crystal  case  method  remark  result
vapor-phase elimination of atomic Br from SiFBr to give SiF  -  CCSD(T)//ωB97X-D3(BJ)  not checked against measurements  bond strength (BDE, 0 K) 3.87 eV
melt-quenched amorphous InGaZnO₄ (quench rate 3 K/ps)  O atom (bonded to 1 In and 2 Ga; 2.73 Å from the defect) at an O vacancy (charge +2; the missing O was bonded to 3 In; nearest metals In at 2.2 Å, In at 2.3 Å, In at 2.4 Å, Zn at 2.8 Å and Ga at 3.4 Å)  HSE06 on r2SCAN geometries  such values missed their lab check; a learned potential made the glass; includes a lasting rearrangement of the glass  C_Q(¹⁷O) 6.48 MHz